First-principles data

We ran SevenNet-0 (machine-learned potential) on AuAgCuIn [P3m1, no. 156] and found that its G_VRH is 12.96 GPa, its polycrystalline Young's modulus (Hill) is 36.96 GPa, its second-order elastic constant C11 is 92.94 GPa, its second-order elastic constant C12 is 77.82 GPa, its second-order elastic constant C13 is 71.77 GPa and its second-order elastic constant C33 is 125.0 GPa. We ran DFT (PBEsol) on Cd2OSe [I-42d, no. 122] and found that its G_VRH is 14.78 GPa, its polycrystalline Young's modulus (Hill) is 41.59 GPa, its second-order elastic constant C11 is 85.46 GPa, its second-order elastic constant C12 is 68.63 GPa, its second-order elastic constant C13 is 69.79 GPa and its second-order elastic constant C33 is 83.16 GPa. We ran PET-MAD-S 1.6 (machine-learned potential) on TaW4Mo5 [P4/mmm] and found that its G_VRH is 98.39 GPa, its polycrystalline Young's modulus (Hill) is 255.6 GPa, its second-order elastic constant C11 is 352.6 GPa, its second-order elastic constant C12 is 141.6 GPa, its second-order elastic constant C13 is 143.4 GPa and its second-order elastic constant C33 is 345.5 GPa. When Co2CuAl2 [I4/mmm, no. 139] is calculated with MACE-MPA-0 (machine-learned potential) (remark: doubtful: it relaxed to a cell whose proportions differ from the given one's by over 8%), the G_VRH is 61.64 GPa, the polycrystalline Young's modulus (Hill) is 163.1 GPa, the second-order elastic constant C11 is 178.8 GPa, the second-order elastic constant C12 is 145.6 GPa, the second-order elastic constant C13 is 129.6 GPa and the second-order elastic constant C33 is 218.6 GPa. We ran MACE-MPA-0 (machine-learned potential) on CuPtSb [Cmce, no. 64] and found that its G_VRH is 28.20 GPa, its polycrystalline Young's modulus (Hill) is 77.65 GPa, its Poisson's ratio (Hill) is 0.377, its longitudinal wave speed c_L in a polycrystal is 3.488 km s⁻¹, its v_t (polycrystal) is 1.550 km s⁻¹ and its Debye characteristic temperature from elastic data is 198.9 K. We ran SevenNet-l3i5 (machine-learned potential) on Cr5MnRh6 [Cmmm, no. 65] (remark: not the ground state) and found that its G_VRH is 76.29 GPa, its polycrystalline Young's modulus (Hill) is 201.3 GPa, its Poisson's ratio (Hill) is 0.320, its longitudinal wave speed c_L in a polycrystal is 5.452 km s⁻¹, its v_t (polycrystal) is 2.807 km s⁻¹ and its Debye characteristic temperature from elastic data is 394.7 K. We ran EAM (force field) on Co3Al [I4/mmm, no. 139] and found that its G_VRH is 57.03 GPa, its polycrystalline Young's modulus (Hill) is 154.5 GPa, its Poisson's ratio (Hill) is 0.355, its longitudinal wave speed c_L in a polycrystal is 6.004 km s⁻¹, its v_t (polycrystal) is 2.849 km s⁻¹ and its Debye characteristic temperature from elastic data is 416.4 K. When C7NH3Se [P1] is calculated with PET-OMat-S+D3(BJ) (machine-learned potential), the G_VRH is 17.61 GPa, the polycrystalline Young's modulus (Hill) is 44.70 GPa, the maximum zone-centre phonon frequency ω_max of the modelled cell is 3124 cm^-1 and the Poisson's ratio (Hill) is 0.270. When Sr3AgIn [Cmcm] is calculated with PET-MAD-S 1.6 (machine-learned potential), the G_VRH is 14.33 GPa, the polycrystalline Young's modulus (Hill) is 35.56 GPa, the Poisson's ratio (Hill) is 0.241, the longitudinal wave speed c_L in a polycrystal is 3.089 km s⁻¹, the v_t (polycrystal) is 1.804 km s⁻¹ and the Debye characteristic temperature from elastic data is 179.4 K. When Sr2SiO4 [Fddd] is calculated with rigid-ion Morse (force field), the G_VRH is 26.70 GPa, the polycrystalline Young's modulus (Hill) is 71.12 GPa, the Poisson's ratio (Hill) is 0.332, the longitudinal wave speed c_L in a polycrystal is 5.113 km s⁻¹, the v_t (polycrystal) is 2.565 km s⁻¹ and the Debye characteristic temperature from elastic data is 342.6 K. When InGa4AlSb6 [Cm] is calculated with DFT (PBEsol), the G_VRH is 28.48 GPa, the polycrystalline Young's modulus (Hill) is 71.93 GPa, the Poisson's ratio (Hill) is 0.263, the Vickers hardness (empirical model) is 4.301 GPa and the longitudinal wave speed c_L in a polycrystal is 4.050 km s⁻¹. When BaCa3Au2O4Cl2 [Pm, no. 6] is calculated with SevenNet-0 (machine-learned potential), the G_VRH is 19.19 GPa, the polycrystalline Young's modulus (Hill) is 51.48 GPa, the maximum zone-centre phonon frequency ω_max of the modelled cell is 546.5 cm^-1, the excess enthalpy over a mechanical mixture of R-3m Ba2AuO2Cl and R-3m Ca2AuO2Cl is 34.30 meV per atom, the Poisson's ratio (Hill) is 0.341 and the longitudinal wave speed c_L in a polycrystal is 3.953 km s⁻¹. When MgHg2S3 [Cm] is calculated with PET-MAD-S 1.6 (machine-learned potential), the G_VRH is 14.55 GPa, the polycrystalline Young's modulus (Hill) is 40.15 GPa, the Poisson's ratio (Hill) is 0.380, the longitudinal wave speed c_L in a polycrystal is 3.599 km s⁻¹, the v_t (polycrystal) is 1.586 km s⁻¹ and the Debye characteristic temperature from elastic data is 182.4 K. We ran MACE-MPA-0 (machine-learned potential) on Ti4Ta4W3 [C2/m, no. 12] and found that its G_VRH is 51.91 GPa, its polycrystalline Young's modulus (Hill) is 141.6 GPa, its Poisson's ratio (Hill) is 0.364, its longitudinal wave speed c_L in a polycrystal is 4.317 km s⁻¹, its v_t (polycrystal) is 1.998 km s⁻¹ and its Debye characteristic temperature from elastic data is 260.5 K. When Fe7Ni2 [P-3m1, no. 164] is calculated with PET-OMat-S (machine-learned potential), the G_VRH is 65.33 GPa, the polycrystalline Young's modulus (Hill) is 172.3 GPa, the second-order elastic constant C11 is 279.3 GPa, the second-order elastic constant C12 is 114.1 GPa, the second-order elastic constant C13 is 85.55 GPa and the second-order elastic constant C33 is 297.9 GPa. We ran PET-OMat-S (machine-learned potential) on Mg4IrPtAl2 [P-6m2] and found that its G_VRH is 47.33 GPa, its polycrystalline Young's modulus (Hill) is 121.0 GPa, its second-order elastic constant C11 is 174.8 GPa, its second-order elastic constant C12 is 85.76 GPa, its second-order elastic constant C13 is 50.36 GPa and its second-order elastic constant C33 is 123.0 GPa.